CoPt₂Al₂(0 0 1) surface in I4/mmm, no. 139 by r2SCAN meta-GGA => specific surface energy 1.7 J m⁻²
BiSI(011̄1) surface in P3̄m1, no. 164 by r2SCAN+rVV10 => specific surface energy 0.3 J m⁻²
CaAs₂O₆(112̄2) surface in P3̄1m, no. 162 by r2SCAN+rVV10 => specific surface energy 1.1 J m⁻²
Sc7Ge2S6 in Fm-3m, (100) surface by r2SCAN meta-GGA => specific surface energy 0.7 J m⁻²
Zr₂CO(3 1 1) surface in Fd3̄m, no. 227 by r2SCAN meta-GGA => specific surface energy 2.1 J m⁻²
Fe5Pt4Au in P4/m, (211) surface by r2SCAN meta-GGA => specific surface energy 1.8 J m⁻²
ZrBe₂(0001) surface in P6/mmm, no. 191 by r2SCAN+rVV10 => specific surface energy 2.4 J m⁻²
Ni₉As₈(1 1 1) surface in Fm3̄m, no. 225, NSP calculation by r2SCAN+rVV10 => specific surface energy 1.3 J m⁻²
Zn₂₄S₂₃(0 1 0) surface in Pm, no. 6 by DFT-LDA => specific surface energy 0.6 J m⁻²
Sr2Pb2TeSe3 in I4/mmm, (100) surface by r2SCAN+rVV10 => specific surface energy 0.4 J m⁻²
Gd₃SiON₃H₂(1 1 0) surface in Cmc2₁, no. 36 by r2SCAN meta-GGA => specific surface energy 0.9 J m⁻²
Ca₆NiCu₅As₆(2 3 1) surface in Amm2, no. 38, NSP calculation by r2SCAN meta-GGA => specific surface energy 0.8 J m⁻²
Cs3W2Si2N8 in I-42d, (102) surface by r2SCAN meta-GGA => specific surface energy 1.0 J m⁻²
Cs₂CdSe₂(1 1 0) surface in Ibam, no. 72 by r2SCAN+rVV10 => specific surface energy 0.3 J m⁻²
TaGa2Si in Cmmm, (110) surface by GGA-PBEsol => specific surface energy 0.6 J m⁻²
CuAsS2 in Pnma, (010) surface by r2SCAN+rVV10 => specific surface energy 0.3 J m⁻²
Ta₈MoN₁₅(1 1 0) surface in C2/m, no. 12 by r2SCAN meta-GGA => specific surface energy 1.6 J m⁻²
LuCuSe₂(011̄1) surface in P3m1, no. 156 by r2SCAN meta-GGA (remark: may be polar) => specific surface energy 0.5 J m⁻²
OsSi₂P₄(0 1 0) surface in Cm, no. 8 by r2SCAN meta-GGA => specific surface energy 1.8 J m⁻²
ZnGa2SnN4 in Pc, (010) surface by r2SCAN meta-GGA => specific surface energy 1.4 J m⁻²
CaAg₂SnO₄(1 1 1̄) surface in C2/c, no. 15 by r2SCAN+rVV10 => specific surface energy 0.9 J m⁻²
TiNbN2 in P4/mmm, (110) surface by r2SCAN meta-GGA => specific surface energy 1.3 J m⁻²
Cu₅InSi₂Se₈(1 3 1) surface in C2, no. 5 by r2SCAN meta-GGA (remark: may be polar) => specific surface energy 0.4 J m⁻²
Ac₃Cu₄Si₄(1 1 2) surface in P4̄m2, no. 115 by r2SCAN meta-GGA => specific surface energy 1.1 J m⁻²